DFT results

Compound	System	Method	Remark	Thermochemical threshold energy at 0 K [eV]
the gas-phase dissociative electron attachment e⁻ + RhCp(CO)(NCMe) → Rh(CO)(NCMe)⁻ + Cp	NCMe: acetonitrile	B2GP-PLYP-D3(BJ)//ωB97X-D3(BJ)	not checked against measurements	2.09
gas-phase dissociative ionization e⁻ + GaMe2(NiPr2) → GaMe2⁺ + NiPr2 + 2 e⁻	-	B2GP-PLYP-D3(BJ)//ωB97X-D3(BJ)	not checked against measurements	9.31